Within DFT (PBEsol), Ta substituting for Nb in A15 Nb3Si in Pm-3n (1 in 24) is found to have a substitution energy of 0.15 eV.

Within DFT (PBEsol), Mo substituting for Mn (MoMn) (8-fold site) in Fe5 Ge3 Mn1 in P-31m (1/4 substitution) is found to have a substitution energy of 0.60 eV.

Ca substituting for Y (CaY) in Ba2 O6 Ta1 Y1 in I4/m (1/4 substitution) was studied in DFT (PBEsol), where its substitution energy equals 3.86 eV.

B substituting for C (BC) in C1 Ge3 Si1 in C2/m (1/6 substitution) was studied in DFT-LDA (remark: doubtful: it includes the strain energy of another functional's geometry), where its substitution energy equals -1.55 eV.